DFT results

Within N12, CdSnPAs (I212121) is found to have a G_H of 29.10 GPa, a polycrystalline Young's modulus (Hill) of 75.06 GPa, a polycrystalline Poisson's ratio ν (Hill average) of 0.290, a longitudinal wave velocity of the polycrystalline aggregate of 4.300 km/s, a polycrystalline shear wave velocity of 2.340 km/s and an elastic-constant Debye temperature T_D of 261.2 K.

In3GaSb4 (Amm2) was studied in GGA-PBEsol, where its G_H equals 21.55 GPa, its polycrystalline Young's modulus (Hill) equals 55.62 GPa, its polycrystalline Poisson's ratio ν (Hill average) equals 0.290, its Vickers hardness (empirical model) equals 3.254 GPa, its longitudinal wave velocity of the polycrystalline aggregate equals 3.593 km/s and its polycrystalline shear wave velocity equals 1.952 km/s.

Within optPBE-vdW, SrCaAu2As2 (Imm2) is found to have a G_H of 27.50 GPa, a polycrystalline Young's modulus (Hill) of 71.29 GPa, a max. Γ phonon freq. (computed cell) of 194.1 cm⁻¹, a polycrystalline Poisson's ratio ν (Hill average) of 0.296, a longitudinal wave velocity of the polycrystalline aggregate of 3.529 km/s and a polycrystalline shear wave velocity of 1.899 km/s.

Sr2Ge3Al (P-6m2) was studied in MACE-MPA-0 (machine-learned potential), where its G_H equals 16.65 GPa, its polycrystalline Young's modulus (Hill) equals 43.98 GPa, its C11 equals 69.54 GPa, its C12 equals 50.50 GPa, its C13 equals 16.60 GPa and its C33 equals 68.04 GPa.

BaPtN (P42/mmc) was studied in MACE-MPA-0 (machine-learned potential), where its G_H equals 29.91 GPa, its polycrystalline Young's modulus (Hill) equals 79.20 GPa, its C11 equals 165.8 GPa, its C12 equals 67.10 GPa, its C13 equals 40.47 GPa and its C33 equals 89.54 GPa.

Within PET-MAD-S 1.6 (machine-learned potential), CaMg2S3 (Immm) is found to have a G_H of 47.18 GPa, a polycrystalline Young's modulus (Hill) of 115.8 GPa, a polycrystalline Poisson's ratio ν (Hill average) of 0.228, a longitudinal wave velocity of the polycrystalline aggregate of 7.140 km/s, a polycrystalline shear wave velocity of 4.239 km/s and an elastic-constant Debye temperature T_D of 519.4 K.

Ga4SnBi2Se (I-42m) was studied in GGA-PBEsol, where its G_H equals 21.88 GPa, its polycrystalline Young's modulus (Hill) equals 56.32 GPa, its C11 equals 63.88 GPa, its C12 equals 34.60 GPa, its C13 equals 33.81 GPa and its C33 equals 64.09 GPa.

Ba2Ag2Al (Immm) was studied in PET-OMAD-S (machine-learned potential), where its G_H equals 12.15 GPa, its polycrystalline Young's modulus (Hill) equals 31.75 GPa, its polycrystalline Poisson's ratio ν (Hill average) equals 0.307, its longitudinal wave velocity of the polycrystalline aggregate equals 2.720 km/s, its polycrystalline shear wave velocity equals 1.436 km/s and its elastic-constant Debye temperature T_D equals 155.2 K.

Ti3AuN (P63/mmc) was studied in PET-OMat-S (machine-learned potential), where its G_H equals 65.62 GPa, its polycrystalline Young's modulus (Hill) equals 172.1 GPa, its C11 equals 267.6 GPa, its C12 equals 103.4 GPa, its C13 equals 87.82 GPa and its C33 equals 275.0 GPa.

CuIn4AlTe8 (P-42m) was studied in PET-OMAD-S (machine-learned potential), where its G_H equals 15.53 GPa, its polycrystalline Young's modulus (Hill) equals 39.19 GPa, its C11 equals 39.23 GPa, its C12 equals 18.01 GPa, its C13 equals 22.89 GPa and its C33 equals 42.27 GPa.

RbRhS2 (R-3m) was studied in PET-MAD-S 1.6 (machine-learned potential), where its G_H equals 39.06 GPa, its polycrystalline Young's modulus (Hill) equals 98.88 GPa, its C11 equals 142.7 GPa, its C12 equals 45.01 GPa, its C13 equals 41.96 GPa and its C33 equals 99.56 GPa.

Within MACE-MPA-0 (machine-learned potential), TaFe2In (Fm-3m) is found to have a G_H of 74.03 GPa, a polycrystalline Young's modulus (Hill) of 195.0 GPa, a C11 of 244.0 GPa, a C12 of 143.9 GPa, a C44 of 96.27 GPa and a polycrystalline Poisson's ratio ν (Hill average) of 0.317.

Within PET-OMat-S (machine-learned potential), TiTaNb (I4mm) is found to have a G_H of 13.98 GPa, a polycrystalline Young's modulus (Hill) of 40.49 GPa, a C11 of 172.4 GPa, a C12 of 96.59 GPa, a C13 of 120.2 GPa and a C33 of 154.4 GPa.

IrSnTe4 (C2/m) was studied in PET-OMAD-S (machine-learned potential), where its G_H equals 25.31 GPa, its polycrystalline Young's modulus (Hill) equals 66.16 GPa, its polycrystalline Poisson's ratio ν (Hill average) equals 0.307, its longitudinal wave velocity of the polycrystalline aggregate equals 3.272 km/s, its polycrystalline shear wave velocity equals 1.726 km/s and its elastic-constant Debye temperature T_D equals 192.1 K.

Within PET-OMat-S (machine-learned potential), CaLa2CuAl3Ge2 (Amm2) is found to have a G_H of 37.64 GPa, a polycrystalline Young's modulus (Hill) of 94.37 GPa, a polycrystalline Poisson's ratio ν (Hill average) of 0.253, a longitudinal wave velocity of the polycrystalline aggregate of 4.732 km/s, a polycrystalline shear wave velocity of 2.720 km/s and an elastic-constant Debye temperature T_D of 320.8 K.

CuBS2 (I-42d) was studied in r2SCAN meta-GGA, where its G_H equals 69.19 GPa, its polycrystalline Young's modulus (Hill) equals 174.8 GPa, its C11 equals 188.4 GPa, its C12 equals 88.43 GPa, its C13 equals 93.59 GPa and its C33 equals 179.2 GPa.

Within GGA-PBEsol, RbZnAs (P-6m2) is found to have a G_H of 22.71 GPa, a polycrystalline Young's modulus (Hill) of 55.65 GPa, a C11 of 96.77 GPa, a C12 of 30.12 GPa and a C13 of 7.47 GPa.

Within PET-MAD-S 1.6 (machine-learned potential), MgGaAlSe2Te2 (C2) is found to have a G_H of 18.98 GPa, a polycrystalline Young's modulus (Hill) of 47.95 GPa, a polycrystalline Poisson's ratio ν (Hill average) of 0.263, a longitudinal wave velocity of the polycrystalline aggregate of 3.679 km/s, a polycrystalline shear wave velocity of 2.085 km/s and an elastic-constant Debye temperature T_D of 224.6 K.

Sr2YFeO6 (Fm-3m) was studied in MACE-MPA-0 (machine-learned potential) (remark: not the ground state), where its G_H equals 55.46 GPa, its polycrystalline Young's modulus (Hill) equals 143.5 GPa, its C11 equals 205.3 GPa, its C12 equals 71.18 GPa, its C44 equals 48.83 GPa and its polycrystalline Poisson's ratio ν (Hill average) equals 0.294.

Within PET-MAD-S 1.6 (machine-learned potential), MgHfRuPt (F-43m) is found to have a G_H of 62.31 GPa, a polycrystalline Young's modulus (Hill) of 165.1 GPa, a C11 of 211.8 GPa, a C12 of 130.0 GPa, a C44 of 82.59 GPa and a polycrystalline Poisson's ratio ν (Hill average) of 0.325.

Within SevenNet-0 (machine-learned potential), ScCdAg2 (P4mm) (remark: doubtful: it relaxed to a cell whose proportions differ from the given one's by over 8%) is found to have a G_H of 15.07 GPa, a polycrystalline Young's modulus (Hill) of 42.39 GPa, a C11 of 82.61 GPa, a C12 of 75.42 GPa, a C13 of 69.47 GPa and a C33 of 88.25 GPa.

Within SevenNet-0 (machine-learned potential), ZrPtAl (P63/mmc) is found to have a G_H of 33.54 GPa, a polycrystalline Young's modulus (Hill) of 93.73 GPa, a C11 of 236.7 GPa, a C12 of 164.3 GPa, a C13 of 127.8 GPa and a C33 of 144.8 GPa.

Within SevenNet-0 (machine-learned potential), CsLiZrF6 (P312) is found to have a G_H of 9.51 GPa, a polycrystalline Young's modulus (Hill) of 24.88 GPa, a C11 of 40.26 GPa, a C12 of 18.41 GPa, a C13 of 13.22 GPa and a C33 of 28.29 GPa.

Ra3Sr3Te2O4 (P-1) was studied in GGA-PBEsol, where its G_H equals 11.90 GPa, its polycrystalline Young's modulus (Hill) equals 31.49 GPa, its polycrystalline Poisson's ratio ν (Hill average) equals 0.323, its longitudinal wave velocity of the polycrystalline aggregate equals 2.788 km/s and its polycrystalline shear wave velocity equals 1.426 km/s.